Calculated properties

Ni3VTe2S2 (Cmm2)
functional: r2SCAN
EFG V$_{zz}$ (S): -5.84 ×10²¹ V/m²
quadrupole asymmetry parameter for sulfur: 0.03
absolute value of eQV_zz/h at the sulfur nucleus: 9.81 MHz
frequency of the uppermost S NQR line: 4.90 MHz

HfZr$_{3}$S$_{6}$ (C2/m)
functional: r2SCAN
EFG V$_{zz}$ (Hf): 7.27 ×10²¹ V/m²
quadrupole asymmetry parameter for hafnium: 0.71
absolute value of eQV_zz/h at the hafnium nucleus: 593 MHz
frequency of the uppermost Hf NQR line: 120 MHz

Ba$_{2}$GaAmSe$_{5}$ (P-1)
functional: r2SCAN+rVV10
EFG V$_{zz}$ (Ga): 4.40 ×10²¹ V/m²
quadrupole asymmetry parameter for gallium: 0.82
absolute value of eQV_zz/h at the gallium nucleus: 18.2 MHz
frequency of the uppermost Ga NQR line: 10.1 MHz

Ca$_{3}$Rh$_{2}$As$_{4}$ (C2/m)
functional: r2SCAN
EFG V$_{zz}$ (Rh): 2.82 ×10²¹ V/m²
quadrupole asymmetry parameter for rhodium: 0.42

TmRu$_{4}$B$_{4}$ (I4$_{1}$/acd)
functional: r2SCAN
EFG V$_{zz}$ (Ru): -5.73 ×10²¹ V/m²
quadrupole asymmetry parameter for ruthenium: 0.85
absolute value of eQV_zz/h at the ruthenium nucleus: 63.7 MHz
frequency of the uppermost Ru NQR line: 17.3 MHz
EFG V$_{zz}$ (B): 0.43 ×10²¹ V/m²
quadrupole asymmetry parameter for boron: 0.85

La$_{2}$Ni$_{2}$Sn (C2/c)
functional: r2SCAN
EFG V$_{zz}$ (La): 9.30 ×10²¹ V/m²
quadrupole asymmetry parameter for lanthanum: 0.62
absolute value of eQV_zz/h at the lanthanum nucleus: 46.3 MHz
frequency of the uppermost La NQR line: 9.53 MHz
EFG V$_{zz}$ (Ni): 7.52 ×10²¹ V/m²
quadrupole asymmetry parameter for nickel: 0.45

MnNi3 (C2/m)
functional: r2SCAN
EFG V$_{zz}$ (Mn): -0.76 ×10²¹ V/m²
quadrupole asymmetry parameter for manganese: 0.38
absolute value of eQV_zz/h at the manganese nucleus: 6.05 MHz
frequency of the uppermost Mn NQR line: 1.77 MHz

NaAgCrCl6 (C2)
functional: r2SCAN+U
EFG V$_{zz}$ (Na): -0.187 ×10²¹ V/m²
quadrupole asymmetry parameter for sodium: 0.05
absolute value of eQV_zz/h at the sodium nucleus: 0.469 MHz
frequency of the uppermost Na NQR line: 0.235 MHz
EFG V$_{zz}$ (Ag): -12.4 ×10²¹ V/m²
quadrupole asymmetry parameter for silver: 0.14